Simulation summary

compound; space group; functional; real part of the dielectric constant at a wavelength of 633 nm; absorptive part ε2 of the complex permittivity for 633 nm light
Mg6Si3Sr2; No. 189; r²SCAN; 10; 17